Calculated properties

## dimethylamine adsorbed on an adsorbate-free Cu(100) surface, coverage 0.99 × 10¹⁴ cm⁻², molecular state
r2SCAN+rVV10 results
shortest bond from adsorbate N to surface Cu: 2.10 Å
largest C-N bond length change upon adsorption: 0.019 Å